DFT results

| formula | symmetry | case | method | result |
|---|---|---|---|---|
| RuFeP₄ | No. 10 | under biaxial strain of +2% in the (001) plane | MACE-MPA-0 (machine-learned potential) | strain energy 12.60 meV/atom; average in-plane normal stress (+ tensile, − compressive) 7.045 GPa |
| Co₂Al₂Si | No. 164 | - | r2SCAN | elastic constant C33 323.5 GPa; elastic constant C44 119.2 GPa; Voigt-Reuss-Hill Poisson ratio ν_VRH 0.249; longitudinal sound velocity vl (polycrystalline) 7.769 km s⁻¹; transverse sound velocity vt of the polycrystalline aggregate 4.493 km s⁻¹; Debye temperature from elastic wave velocities 637.0 K |